Simulation summary

Formula; Symmetry; System; Theory; Remark; Result; experiment
Mn₇Ni; Im3̄m, No. 229; -; DFT (r2SCAN); doubtful; formation energy 0.16 eV per atom; -
TaV2Ge2; P4/mbm; +2% uniaxial strain along [100]; optPBE-vdW; -; volume 15.2 A^3/atom; -
C₁₀H₅ClO₃; P1̄, No. 2; at 2 GPa; DD-r2SCANH; -; computed E_g (direct) 5.293 eV; -
Eu3SnZnTe5; R3m; at 1 GPa; DFT (r2SCAN); -; "density of states within about 0.2 eV of the Fermi energy 0.838 states/eV per atom; degree of spin polarisation around E_F 96.45 %; max. atomic spin moment m_s 6.928 μB"; -
calcium hydride fluoride (CaHF); P4/nmm, No. 129; -; SevenNet-l3i5 (machine-learned potential); -; volume 13.7 A^3/atom; -
Co4AuSn5; P4/mmm; on the lattice of Co4AuGa5; LAK; -; "density of states within about 0.2 eV of the Fermi energy 0.345 states/eV per atom; degree of spin polarisation around E_F -32.86 %; max. atomic spin moment m_s 0.894 μB"; -
Hf₃Cr₂C₂N₃; R3m, No. 160; -; MS-B86bl; -; computed energy band gap 0.00 eV; -
Hf₄ZrTiS₂Se₁₀; P1, No. 1; -; HSE06+D3(BJ); -; computed E_g (direct) 1.028 eV; -
Ca₂CPNIBr; Pm, No. 6; -; DFT (PBEsol); -; formation energy -1.10 eV per atom; -
C₁₈H₁₂Br₄; P1̄, No. 2; +2.4% biaxial strain in the (001) plane; rVV10; -; computed E_g (direct) 1.288 eV; -
Lu₃IrO; R3̄c, No. 167; -; MS1; doubtful: it includes the strain energy of another functional's geometry; formation energy -1.56 eV per atom; -
Ti₃MoB₄; R3̄m, No. 166; -; PET-OMat-S (machine-learned potential); without LO-TO splitting; top zone-centre optical mode 633 cm⁻¹; -
Cu2Al3; I4/mmm; -; LAK; -; density of states within about 0.2 eV of the Fermi energy 0.322 states/eV per atom; -
perovskite yttrium chromite; -; -; DFT (r2SCAN); not the ground state; "hole effective mass (harmonic mean over directions) 2.632 m_0; max. atomic spin moment m_s 2.824 μB"; ordered moment = 2.96 μB (for Cr, 4.2 K)
MgAl₂Se₄; R3̄m, No. 166; -; GW (G0W0 from r2SCAN); -; computed E_g (direct) 2.872 eV; -
KBa2BiO5; Immm; -1% biaxial strain in the (010) plane; hybrid DFT (HSE06); -; average electron effective mass 0.67 m_0; -
Ag₂CuSnS₄; I4̄2m, No. 121; -; MS-PBEl; doubtful: it includes the strain energy of another functional's geometry; formation energy -0.13 eV per atom; -
Au3NbS3Se; R3m; on the lattice of Ag3NbS3Se; hybrid DFT (HSE06); -; "computed E_g (direct) 2.200 eV; hole effective mass (harmonic mean over directions) 0.526 m_0"; -
Mg₃MnO₄; Cmmm, No. 65; -; hybrid DFT (HSE06); not the ground state; magnetic moment 0.62 Bohr magnetons per atom; -
VFe; P4/mmm, No. 123; -; DFT (LDA); -; "density of states within about 0.2 eV of the Fermi energy 1.217 states/eV per atom; ⟨v_F⟩ 3.482 10⁵ m/s; degree of spin polarisation around E_F -18.04 %; max. atomic spin moment m_s 1.550 μB"; VFe (Pm-3m): ordered moment = 0.9 μB (for Fe, ordered alloy, sublattice average, slight atomic disorder, neutron diffraction)
YCoRuGe2; I-4m2; -; LAK; -; density of states within about 0.2 eV of the Fermi energy 0.391 states/eV per atom; -
CuIr₇; Fm3̄m, No. 225; -3% biaxial strain in the (001) plane; HISS+SOC; doubtful: the average over energy may be far from the value at the Fermi level itself, and can even change the other way; density of states within about 0.2 eV of the Fermi energy 0.631 states/eV per atom; -
Be₄Mg₂SeTe₅; Cm, No. 8; at 1 GPa; PET-MAD-S 1.6 (machine-learned potential); -; volume 24.5 A^3/atom; -
stibnite Sb2S3; Pnma; +1.5% biaxial strain in the (100) plane, other dimensions held; r2SCAN+D3(BJ); -; "average nearest-neighbor distance 2.503 Å; smallest first-neighbour distance of sulfur 2.463 Å; longest S–neighbour distance in the first coordination sphere 2.690 Å"; -
YGe2; C2/m; -; PET-OMAD-S (machine-learned potential); -; formation energy -0.62 eV per atom; -
GaAlN₂; P3m1, No. 156; P3m1 order with 12% unlike pairs; DFT (PBEsol); -; volume 10.9 A^3/atom; -
potassium hexafluoroiridate(V) (KIrF₆); R3̄m, No. 166; -; DFT (PBEsol); -; magnetic moment 0.25 Bohr magnetons per atom; -
LaFe₂Si; P6₃/mmc, No. 194; -; LAK; -; magnetic moment 1.11 Bohr magnetons per atom; -
Ti₃Te₄; R3̄, No. 148; -; hybrid DFT (HSE06); doubtful: the cell isn't fully relaxed; volume 28.2 A^3/atom; -
TiNbTe; P4/nmm, No. 129; -; SOGGA; -; computed energy band gap 0.00 eV; -
Ge₂Si₂C; Imm2, No. 44; -3.6% biaxial strain in the (100) plane; WC; -; density of states within about 0.2 eV of the Fermi energy 0.081 states/eV per atom; -
BaEu2Cu6Al3; C2/m; -; DFT (PBEsol); -; magnetic moment 1.17 Bohr magnetons per atom; -